derived from a search for surface states (r2SCAN) predicts that Y2Se3 in Ia-3 has a share of the crystal's semilocal gap that the face keeps of 95 %.
derived from a search for surface states (r2SCAN) predicts that perovskite SrTaO2N in I4/mcm (remark: the crystal distorts in a learned potential) has a share of the crystal's semilocal gap that the face keeps of 100 %.